Calculated properties

PBEsol run on InAl3SbAs3 (space group P1) finished: average volume per atom = 25.6 Å³ per atom
PBEsol run on rhombohedral Zr2S3 (space group R-3, no. 148), Hf_Zr (site 2 of 3), 1 out of 16 finished: ΔE_sub = 0.20 eV
r²SCAN+D3(BJ) run on orthorhombic PdF4 (space group Cmce, no. 64), two-dimensional (2D) nanosheet, layer count 3 finished: energy of cleavage = 0.30 J/m^2
BEEF-vdW run on (101) tetragonal Al2Co5Ti3 surface (space group P4/mmm, no. 123), d_slab = 11.4 Å finished: average DOS within approximately ±0.2 eV of the Fermi level = 0.645 states/eV per atom, spin polarization near the Fermi level = 22.78 %, maximum spin magnetic moment on a single atom = 0.664 μ_B
HSEsol run on trigonal Nb2TiK3O9 (space group P-3m1, no. 164) finished: average DOS within approximately ±0.4 eV of the Fermi level = 0.321 states/eV per atom
r2SCAN run on orthorhombic ordered Sn0.75Si0.25O2 (space group Immm, no. 71), O_i^{0}, 36-site supercell finished: maximum host-atom displacement Δr_max = 0.794 angstrom
r2SCAN run on orthorhombic RhMn4La2B4 (space group Fmmm, no. 69) finished: average volume per atom = 13.5 Å³ per atom
r2SCAN run on tetragonal AgY3Mg2 (space group P4/mmm, no. 123), Vac_Ag^{0}, 24-site supercell finished: average DOS within approximately ±0.4 eV of the Fermi level = 0.931 states/eV per atom
HSE06 run on HfSe3 (space group P21/m), Pb substituting for Se (site 2 of 3), 1 in 24 (remark: doubtful: it includes the strain energy of another functional's geometry) finished: ΔE_sub = 0.60 eV
HSE06 run on (010) orthorhombic NaO surface (space group Immm, no. 71), d_slab = 12.1 Å finished: valence band maximum below the vacuum level = 4.75 eV
r2SCAN run on PbVAsO6 (space group P312), neutral V interstitial, 27-atom cell finished: maximum host-atom displacement Δr_max = 0.328 angstrom
r²SCAN+D3(BJ)-ATM+SOC run on orthorhombic MoTiSi (space group Pnma, no. 62), Pt_Mo, 1 out of 8 finished: average DOS within approximately ±0.4 eV of the Fermi level = 0.551 states/eV per atom
r2SCAN run on SrVP2O8 (space group C2/m), N substituting for O (site 2 of 3), 1 in 24 (remark: doubtful: the cell isn't fully relaxed) finished: total spin magnetic moment of the cell = 4 μ_B, maximum spin magnetic moment on a single atom = 0.863 μ_B
r2SCAN run on (100) tetragonal RhFeBaP2 surface (space group I-4m2, no. 119), d_slab = 5.8 Å finished: surface energy γ = 1.17 J/m^2
PBEsol+DMFT run on RbCrS2O8 (space group P-3), P substituting for O (4-fold site), 1 in 24 finished: maximum PM-phase persistent d-shell moment = 2.949 μ_B, largest instantaneous d-electron local moment = 3.079 μ_B
PBEsol run on (001) orthorhombic Ga4IrCa surface (space group Pmma, no. 51), d_slab = 6.9 Å finished: average DOS within approximately ±0.2 eV of the Fermi level = 0.789 states/eV per atom